Task: estimate the DD-PBE0 on HSE06 geometries result for magnesium substituting for tin (MgSn) in cassiterite (tin dioxide) (charge 0, spin 1, about C2v symmetry, nucleus: Mg with 6 O at 2.01 to 2.22 Å, part of the defect, 2.22 Å from the atom with the most spin) (remark: the isotropic part lacks core polarization).
Answer: isotropic ²⁵Mg hyperfine coupling a 1.45 MHz and axial ²⁵Mg hyperfine coupling b (A∥ = a + 2b) 0.12 MHz